Crystal, Space group, System, Functional, Result
cristobalite-like germanium diselenide, I-42d, Al replacing Ge, r2SCAN+rVV10, "shortest Al–Se separation, defect charge 0 2.36 angstrom; Al displacement from the ideal lattice site, charge state 0 0.16 angstrom; shortest Al–Se separation, defect charge -1 2.38 angstrom; Al displacement from the ideal lattice site, charge state -1 0.00 angstrom"
2H-MoSe2, P63/mmc, Al on Mo's site, DD-RSH-CAM, "shortest Al–Se separation, defect charge 0 2.53 angstrom; Al displacement from the ideal lattice site, charge state 0 0.04 angstrom; shortest Al–Se separation, defect charge -1 2.52 angstrom; Al displacement from the ideal lattice site, charge state -1 0.04 angstrom; shortest Al–Se separation, defect charge -2 2.49 angstrom; Al displacement from the ideal lattice site, charge state -2 0.05 angstrom"
monoclinic arsenic triselenide, -, "Al replacing As, 4e position, CN = 3 (Se), average neighbour distance 2.42 Å", r2SCAN+rVV10, "shortest Al–Se separation, defect charge 0 2.36 angstrom; Al displacement from the ideal lattice site, charge state 0 0.52 angstrom; shortest Al–Se separation, defect charge -2 2.37 angstrom; Al displacement from the ideal lattice site, charge state -2 0.25 angstrom"